Calculated properties

Crystal & System & Theory & Remark & Result \\
\hline
Cu(111) (clean surface) & inhibitor layer of pentanenitrile (bound by BuCN → C5H8N* + ½ H2), lateral cell area: 1.48 nm² & r2SCAN+rVV10 & this method missed its lab check on layers' densities and losses; this layer may not form & reaction energy per added molecule (from 0 to 0.7 per nm²) -0.04 eV; reaction energy per added molecule (from 0.7 to 1.3 per nm²) -0.05 eV; reaction energy per added molecule (from 1.3 to 2 per nm²) -0.35 eV; reaction energy per added molecule (from 2 to 2.7 per nm²) -0.08 eV; reaction energy per added molecule (from 2.7 to 3.4 per nm²) -0.24 eV; reaction energy per added molecule (from 3.4 to 4 per nm²) 0.37 eV \\
bare Ni(111) & ordered monolayer of the thiol C4H10S (R-SH → RS* + ½ H2, R = butyl) & optB88-vdW on rev-vdW-DF2 geometries & not checked against measurements; a small difference, which magnifies errors & reaction energy per added molecule (on going from 3.85 to 4.81 per nm², negative if favourable) -2.2 eV; reaction energy per added molecule (on going from 4.81 to 5.50 per nm², negative if favourable) -1.8 eV \\
Si(111):H (1 H per topmost Si) & ordered monolayer of the alkene C8H8 (Si-H* + R-CH=CH2 → Si-CH2CH2R*, R = phenyl) & rev-vdW-DF2 & not checked against measurements; a small difference, which magnifies errors & reaction energy per added molecule (on going from 3.13 to 3.91 per nm², negative if favourable) -2.1 eV; reaction energy per added molecule (on going from 3.91 to 5.21 per nm², negative if favourable) -0.5 eV \\
amorphous Si3N4 with 4.3 NH2 and 4.3 NH per nm² & inhibitor layer of pyrrole (bound by pyrrole → C4H4N* + H*, opening a bond of the surface), 1.16 nm² cell & HSE06-D3(BJ)//r2SCAN+rVV10 & r2SCAN+rVV10 missed its lab check on layers' densities and losses; one more molecule would fit; one patch of a glass that a learned potential made; sensitive to the site; the slab has a lower form; this layer may not form & reaction energy per added molecule (from 0.9 to 1.7 per nm²) -1.13 eV; reaction energy per added molecule (from 1.7 to 2.6 per nm²) 0.01 eV \\